Simulation summary

ZrTaN2 [P-6m2], neutral C interstitial, 36-atom cell by DFT-PBEsol → mean density of states in a window of roughly ±0.4 eV centred on E_F 0.341 states/eV per atom
ZrTiCSe [R3m], neutral native zirconium interstitial, 28-atom cell by RPBE → mean density of states in a window of roughly ±0.4 eV centred on E_F 0.437 states/eV per atom
ZrTaNb2N4 [P3m1], antimony at the niobium position (site 1 of 2), under -2.4% of biaxial strain in the (0001) plane, 1 in 8 by DFT (LDA) → mean density of states in a window of roughly ±0.4 eV centred on E_F 0.242 states/eV per atom
NaPt3B [P6/mmm], neutral H interstitial, 30-atom cell by AM05 → mean density of states in a window of roughly ±0.4 eV centred on E_F 0.279 states/eV per atom
HfTaSi [Fmmm] by DFT (r2SCAN) → mean density of states in a window of roughly ±0.4 eV centred on E_F 0.493 states/eV per atom
Hf2ZrSe3Te3 [P3m1], neutral zirconium vacancy, 36-atom cell by PBE+D3(BJ) → mean density of states in a window of roughly ±0.4 eV centred on E_F 0.275 states/eV per atom
PtAu [P4/mmm] by PW91 (remark: doubtful) → mean density of states in a window of roughly ±0.4 eV centred on E_F 0.797 states/eV per atom
Zr3PtS4Te4 [Pm], neutral platinum-on-zirconium antisite defect (site 1 of 3), 24-atom cell by r²SCAN+D3(BJ) → mean density of states in a window of roughly ±0.4 eV centred on E_F 0.173 states/eV per atom